Calculated properties

An O atom (bonded to 1 In and 2 Ga; 3.71 Å from the defect) at interstitial H (charge -1; as a hydroxyl; nearest metals Ga at 2.5 Å, Zn at 2.7 Å, In at 2.7 Å, Ga at 3.0 Å and In at 3.0 Å) in amorphous mixed oxide of indium, gallium and zinc in the atomic proportions 1:4:1 was studied in DFT (r2SCAN) (remark: not checked against measurements; a learned potential made the glass; it may ionize in a larger cell; metals trap two of the electrons, and in HSE06 such forms are almost never as stable as charge +1; includes a lasting rearrangement of the glass; without the cell's charged background, about 0.2 eV higher per unit of positive charge; with the core hole its sign may differ), where its initial-state O 1s binding energy relative to the average for oxygen in the defect-free film equals -0.62 eV and its ΔEB(O 1s, initial state) with respect to the same site in the defect-free cell equals 0.04 eV.
Within DFT (r2SCAN), an O atom (bonded to 2 In and 2 Zn; 3.40 Å from the defect) at an O vacancy holding one H (charge -1; as H on metal; the missing O was bonded to 1 In and 3 Zn; nearest metals Zn at 2.2 Å, Zn at 2.2 Å, Zn at 2.2 Å, In at 2.3 Å and Zn at 2.7 Å) in amorphous In-Zn oxide (In:Zn = 1:1) (remark: not checked against measurements; a learned potential made the glass; it may ionize in a larger cell; metals trap two of the electrons, and in HSE06 such forms are almost never as stable as charge +1; without the cell's charged background, about 0.2 eV higher per unit of positive charge; with the core hole its sign may differ) is found to have an initial-state O 1s binding energy relative to the average for oxygen in the defect-free film of 0.07 eV and a ΔEB(O 1s, initial state) with respect to the same site in the defect-free cell of 0.06 eV.
Within DFT (r2SCAN), an O atom (bonded to 2 Ga and 1 Zn; 2.69 Å from the defect) at an O vacancy holding one H (charge -1; as H on metal; the missing O was bonded to 2 In and 1 Ga; nearest metals In at 1.6 Å, Ga at 2.4 Å, In at 2.4 Å, Ga at 2.8 Å and Zn at 3.1 Å) in amorphous mixed oxide of indium, gallium and zinc in the atomic proportions 2:3:1 (remark: not checked against measurements; a learned potential made the glass; metals trap two of the electrons, and in HSE06 such forms are almost never as stable as charge +1; without the cell's charged background, about 0.2 eV higher per unit of positive charge; with the core hole its sign may differ) is found to have an initial-state O 1s binding energy relative to the average for oxygen in the defect-free film of -0.05 eV and a ΔEB(O 1s, initial state) with respect to the same site in the defect-free cell of -0.09 eV.
Within DFT (r2SCAN), an O atom (bonded to 2 Ga; to 2 Ga and 1 Zn without the defect; 2.51 Å from the defect) at an O vacancy (charge +2; the missing O was bonded to 2 Ga and 1 Zn; nearest metals Ga at 1.8 Å, Zn at 1.9 Å, Ga at 2.7 Å, In at 3.1 Å and Zn at 3.1 Å) in amorphous In-Ga-Zn oxide (In:Ga:Zn = 1:3:6) (remark: not checked against measurements; a learned potential made the glass; without the cell's charged background, about 0.2 eV higher per unit of positive charge; with the core hole its sign may differ) is found to have an initial-state O 1s binding energy relative to the average for oxygen in the defect-free film of -0.13 eV and a ΔEB(O 1s, initial state) with respect to the same site in the defect-free cell of -0.36 eV.
Within DFT (r2SCAN), an O atom (neighbours Zn at 1.94 Å (which has 4 O), Ga at 1.98 Å (5 O), Zn at 2.08 Å (4 O), Ga at 2.15 Å (5 O); 2.52 Å from the defect) at an O vacancy (charge +2; the missing O was bonded to 1 In and 2 Zn; nearest metals Zn at 2.0 Å, In at 2.0 Å, Zn at 2.1 Å, Ga at 3.5 Å and In at 3.7 Å) in amorphous In-Ga-Zn oxide (In:Ga:Zn = 1:2:1) (remark: not checked against measurements; a learned potential made the glass; includes a lasting rearrangement of the glass; without the cell's charged background, about 0.2 eV higher per unit of positive charge; with the core hole its sign may differ) is found to have an initial-state O 1s binding energy relative to the average for oxygen in the defect-free film of 0.51 eV and a ΔEB(O 1s, initial state) with respect to the same site in the defect-free cell of 0.89 eV.
An O atom (bonded to 1 Ga and 2 Zn; 2.64 Å from the defect) at an O vacancy holding one H (charge +1; as H on metal; the missing O was bonded to 1 Ga and 2 Zn; nearest metals Ga at 1.7 Å, Zn at 2.0 Å, Zn at 2.1 Å, Ga at 3.0 Å and Zn at 3.4 Å) in amorphous gallium-zinc oxide (1:2 Ga:Zn) was studied in DFT (r2SCAN) (remark: not checked against measurements; a learned potential made the glass; without the cell's charged background, about 0.2 eV higher per unit of positive charge; with the core hole its sign may differ), where its initial-state O 1s binding energy relative to the average for oxygen in the defect-free film equals -0.52 eV and its ΔEB(O 1s, initial state) with respect to the same site in the defect-free cell equals 0.28 eV.
An O atom (bonded to 1 In and 2 Ga; 3.54 Å from the defect) at an O vacancy (charge 0; the missing O was bonded to 2 In and 1 Ga; nearest metals In at 1.8 Å, Ga at 1.8 Å, In at 2.5 Å, Ga at 3.6 Å and Ga at 3.6 Å) in amorphous In-Ga oxide (In:Ga = 1:2) was studied in DFT (r2SCAN) (remark: not checked against measurements; a learned potential made the glass; with the core hole its sign may differ), where its initial-state O 1s binding energy relative to the average for oxygen in the defect-free film equals 0.29 eV and its ΔEB(O 1s, initial state) with respect to the same site in the defect-free cell equals 0.07 eV.
Within DFT (r2SCAN), an O atom (bonded to 4 In; 2.80 Å from the defect) at an O vacancy (charge 0; the missing O was bonded to 3 In; nearest metals In at 1.7 Å, In at 2.1 Å, In at 3.4 Å, In at 3.6 Å and In at 3.8 Å) in amorphous indium-zinc oxide (2:1 In:Zn) (remark: not checked against measurements; a learned potential made the glass; it may ionize in a larger cell; with the core hole its sign may differ) is found to have an initial-state O 1s binding energy relative to the average for oxygen in the defect-free film of 0.22 eV and a ΔEB(O 1s, initial state) with respect to the same site in the defect-free cell of 0.07 eV.
Within DFT (r2SCAN), an O atom (bonded to 2 Ga and 1 Zn; 2.82 Å from the defect) at an O vacancy holding one H (charge +1; as H on metal; the missing O was bonded to 2 Ga and 2 Zn; nearest metals Zn at 1.9 Å, Ga at 1.9 Å, Zn at 2.4 Å, Ga at 2.4 Å and Zn at 3.4 Å) in amorphous gallium-zinc oxide (2:1 Ga:Zn) (remark: not checked against measurements; a learned potential made the glass; without the cell's charged background, about 0.2 eV higher per unit of positive charge; with the core hole its sign may differ) is found to have an initial-state O 1s binding energy relative to the average for oxygen in the defect-free film of 0.00 eV and a ΔEB(O 1s, initial state) with respect to the same site in the defect-free cell of 0.01 eV.
An O atom (neighbours Zn at 1.88 Å (which has 4 O), Ga at 1.88 Å (4 O), Zn at 2.07 Å (3 O), Zn at 2.25 Å (4 O); 2.67 Å from the defect) at interstitial H (charge -1; as H on metal; nearest metals Zn at 1.6 Å, Zn at 1.8 Å, Ga at 2.9 Å, Zn at 3.2 Å and Zn at 3.3 Å) in amorphous Ga-Zn oxide (Ga:Zn = 1:1) was studied in DFT (r2SCAN) (remark: not checked against measurements; a learned potential made the glass; usually not the lowest form at this charge; without the cell's charged background, about 0.2 eV higher per unit of positive charge; with the core hole its sign may differ), where its initial-state O 1s binding energy relative to the average for oxygen in the defect-free film equals -0.37 eV and its ΔEB(O 1s, initial state) with respect to the same site in the defect-free cell equals -0.69 eV.
Within DFT (r2SCAN), an O atom (bonded to 3 Ga; 2.77 Å from the defect) at an O vacancy (charge 0; the missing O was bonded to 3 Ga; nearest metals Ga at 1.5 Å, Ga at 1.5 Å, Ga at 2.4 Å, Ga at 2.9 Å and Ga at 3.3 Å) in amorphous gallium-zinc oxide (5:1 Ga:Zn) (remark: not checked against measurements; a learned potential made the glass; with the core hole its sign may differ) is found to have an initial-state O 1s binding energy relative to the average for oxygen in the defect-free film of -0.04 eV and a ΔEB(O 1s, initial state) with respect to the same site in the defect-free cell of 0.12 eV.
An O atom (bonded to 1 In and 2 Ga; to 1 In and 3 Ga without the defect; 2.86 Å from the defect) at an O vacancy (charge 0; the missing O was bonded to 1 In and 2 Ga; nearest metals In at 1.8 Å, Ga at 1.8 Å, Ga at 3.0 Å, Ga at 3.1 Å and Ga at 3.5 Å) in amorphous In-Ga oxide (In:Ga = 1:5) was studied in DFT (r2SCAN) (remark: not checked against measurements; a learned potential made the glass; with the core hole its sign may differ), where its initial-state O 1s binding energy relative to the average for oxygen in the defect-free film equals 0.37 eV and its ΔEB(O 1s, initial state) with respect to the same site in the defect-free cell equals -0.44 eV.
Within DFT (r2SCAN), an O atom (bonded to 1 Ga and 2 Zn; 3.23 Å from the defect) at an O vacancy holding one H (charge -1; as H on metal; the missing O was bonded to 1 In, 1 Ga and 2 Zn; nearest metals Ga at 1.8 Å, Zn at 2.1 Å, In at 2.4 Å, Zn at 2.7 Å and Ga at 3.2 Å) in amorphous mixed oxide of indium, gallium and zinc in the atomic proportions 3:2:1 (remark: not checked against measurements; a learned potential made the glass; it may ionize in a larger cell; metals trap two of the electrons, and in HSE06 such forms are almost never as stable as charge +1; without the cell's charged background, about 0.2 eV higher per unit of positive charge; with the core hole its sign may differ) is found to have an initial-state O 1s binding energy relative to the average for oxygen in the defect-free film of -0.29 eV and a ΔEB(O 1s, initial state) with respect to the same site in the defect-free cell of -0.30 eV.
An O atom (neighbours Zn at 1.95 Å (which has 4 O), Zn at 1.96 Å (4 O), In at 2.09 Å (5 O), Zn at 2.14 Å (4 O)) in amorphous indium-zinc oxide (1:2 In:Zn) (sample 7, generated by quenching, no defect introduced) was studied in DFT (r2SCAN) (remark: not checked against measurements; a learned potential made the glass), where its initial-state O 1s binding energy relative to the average for oxygen in the defect-free film equals 0.19 eV.
An O atom (bonded to 1 Ga and 2 Zn; 3.65 Å from the defect) at an O vacancy holding one H (charge +1; as H on metal; the missing O was bonded to 1 Ga and 2 Zn; nearest metals Ga at 1.9 Å, Zn at 1.9 Å, Zn at 2.5 Å, Ga at 3.3 Å and Zn at 3.4 Å) in amorphous mixed oxide of indium, gallium and zinc in the atomic proportions 1:1:2 was studied in DFT (r2SCAN) (remark: not checked against measurements; a learned potential made the glass; without the cell's charged background, about 0.2 eV higher per unit of positive charge; with the core hole its sign may differ), where its initial-state O 1s binding energy relative to the average for oxygen in the defect-free film equals -0.26 eV and its ΔEB(O 1s, initial state) with respect to the same site in the defect-free cell equals 0.08 eV.
An O atom (bonded to 2 In and 2 Zn; 2.76 Å from the defect) at interstitial H (charge +1; as a hydroxyl; nearest metals Zn at 2.4 Å, In at 2.5 Å, In at 2.6 Å, In at 2.7 Å and In at 3.0 Å) in amorphous mixed oxide of indium, gallium and zinc in the atomic proportions 5:1:6 was studied in DFT (r2SCAN) (remark: not checked against measurements; a learned potential made the glass; the structure isn't a minimum in HSE06; without the cell's charged background, about 0.2 eV higher per unit of positive charge; with the core hole its sign may differ), where its initial-state O 1s binding energy relative to the average for oxygen in the defect-free film equals 0.42 eV and its ΔEB(O 1s, initial state) with respect to the same site in the defect-free cell equals 0.26 eV.
An O atom (bonded to 3 In; 1.64 Å from the defect) at interstitial H (charge -1; as a hydroxyl; nearest metals In at 2.6 Å, In at 2.8 Å, In at 2.8 Å, In at 2.8 Å and In at 2.8 Å) in amorphous indium-zinc oxide (5:1 In:Zn) was studied in DFT (r2SCAN) (remark: not checked against measurements; a learned potential made the glass; it may ionize in a larger cell; metals trap two of the electrons, and in HSE06 such forms are almost never as stable as charge +1; includes a lasting rearrangement of the glass; without the cell's charged background, about 0.2 eV higher per unit of positive charge; with the core hole its sign may differ), where its initial-state O 1s binding energy relative to the average for oxygen in the defect-free film equals 0.07 eV and its ΔEB(O 1s, initial state) with respect to the same site in the defect-free cell equals 0.25 eV.
An O atom (bonded to 3 In and 1 Ga; 3.14 Å from the defect) at interstitial H (charge -1; as a hydroxyl; nearest metals In at 2.5 Å, Ga at 2.6 Å, In at 2.6 Å, In at 2.7 Å and In at 3.3 Å) in amorphous indium-gallium oxide (2:1 In:Ga) was studied in DFT (r2SCAN) (remark: not checked against measurements; a learned potential made the glass; metals trap two of the electrons, and in HSE06 such forms are almost never as stable as charge +1; without the cell's charged background, about 0.2 eV higher per unit of positive charge; with the core hole its sign may differ), where its initial-state O 1s binding energy relative to the average for oxygen in the defect-free film equals 0.04 eV and its ΔEB(O 1s, initial state) with respect to the same site in the defect-free cell equals -0.43 eV.
Within DFT (r2SCAN), an O atom (bonded to 3 Ga; 2.30 Å from the defect) at an O vacancy holding two H (charge 0; as two H on metals; the missing O was bonded to 3 Ga; nearest metals Ga at 1.7 Å, Ga at 2.1 Å, Ga at 2.9 Å, Ga at 3.2 Å and Ga at 3.5 Å) in Ga2O3 with an amorphous structure (remark: not checked against measurements; a learned potential made the glass; with the core hole its sign may differ) is found to have an initial-state O 1s binding energy relative to the average for oxygen in the defect-free film of -0.22 eV and a ΔEB(O 1s, initial state) with respect to the same site in the defect-free cell of -0.08 eV.
An O atom (bonded to 3 In and 1 Ga; 2.95 Å from the defect) at an O vacancy holding one H (charge +1; as H on metal; the missing O was bonded to 3 In and 1 Ga; nearest metals Ga at 1.8 Å, In at 2.2 Å, In at 2.5 Å, In at 2.8 Å and In at 3.6 Å) in amorphous In-Ga-Zn oxide (In:Ga:Zn = 10:1:1) was studied in DFT (r2SCAN) (remark: not checked against measurements; a learned potential made the glass; the structure isn't a minimum in HSE06; without the cell's charged background, about 0.2 eV higher per unit of positive charge; with the core hole its sign may differ), where its initial-state O 1s binding energy relative to the average for oxygen in the defect-free film equals 0.10 eV and its ΔEB(O 1s, initial state) with respect to the same site in the defect-free cell equals 0.01 eV.
An O atom (bonded to 2 In and 1 Ga; 2.76 Å from the defect) at interstitial H (charge -1; as a hydroxyl; nearest metals Ga at 2.3 Å, Ga at 2.6 Å, In at 2.6 Å, Ga at 2.7 Å and In at 2.7 Å) in amorphous In-Ga oxide (In:Ga = 1:1) was studied in DFT (r2SCAN) (remark: not checked against measurements; a learned potential made the glass; metals trap two of the electrons, and in HSE06 such forms are almost never as stable as charge +1; includes a lasting rearrangement of the glass; without the cell's charged background, about 0.2 eV higher per unit of positive charge; with the core hole its sign may differ), where its initial-state O 1s binding energy relative to the average for oxygen in the defect-free film equals -0.21 eV and its ΔEB(O 1s, initial state) with respect to the same site in the defect-free cell equals -0.15 eV.
An O atom (bonded to 4 In; 2.53 Å from the defect) at an O vacancy with one H 3.3 Å away (charge -1; as H on metal; the missing O was bonded to 3 In; the metals nearest to the vacant site are In at 1.4 Å, In at 1.9 Å, In at 2.3 Å, In at 3.1 Å and In at 3.8 Å) in In2O3 with an amorphous structure was studied in DFT (r2SCAN) (remark: not checked against measurements; a learned potential made the glass; metals trap two of the electrons, and in HSE06 such forms are almost never as stable as charge +1; without the cell's charged background, about 0.2 eV higher per unit of positive charge; with the core hole its sign may differ), where its initial-state O 1s binding energy relative to the average for oxygen in the defect-free film equals 0.15 eV and its ΔEB(O 1s, initial state) with respect to the same site in the defect-free cell equals 0.05 eV.
Within DFT (r2SCAN), an O atom (bonded to 2 In and 1 Zn; to 2 In and 2 Zn without the defect; 3.98 Å from the defect) at interstitial H (charge -1; as a hydroxyl; nearest metals Zn at 2.3 Å, Zn at 2.4 Å, In at 2.4 Å, Zn at 2.5 Å and Ga at 3.3 Å) in amorphous mixed oxide of indium, gallium and zinc in the atomic proportions 2:1:2 (remark: not checked against measurements; a learned potential made the glass; it may ionize in a larger cell; metals trap two of the electrons, and in HSE06 such forms are almost never as stable as charge +1; without the cell's charged background, about 0.2 eV higher per unit of positive charge; with the core hole its sign may differ) is found to have an initial-state O 1s binding energy relative to the average for oxygen in the defect-free film of -0.21 eV and a ΔEB(O 1s, initial state) with respect to the same site in the defect-free cell of -0.55 eV.
Within DFT (r2SCAN), an O atom (bonded to 1 In, 1 Ga and 1 Zn; 2.87 Å from the defect) at an O vacancy holding one H (charge -1; as H on metal; the missing O was bonded to 2 In and 1 Zn; nearest metals In at 1.8 Å, In at 1.9 Å, Zn at 2.2 Å, Ga at 3.3 Å and Zn at 3.5 Å) in InGaZnO4 (amorphous, quench rate = 3 K/ps) (remark: not checked against measurements; a learned potential made the glass; it may ionize in a larger cell; metals trap two of the electrons, and in HSE06 such forms are almost never as stable as charge +1; without the cell's charged background, about 0.2 eV higher per unit of positive charge; with the core hole its sign may differ) is found to have an initial-state O 1s binding energy relative to the average for oxygen in the defect-free film of -0.39 eV and a ΔEB(O 1s, initial state) with respect to the same site in the defect-free cell of 0.14 eV.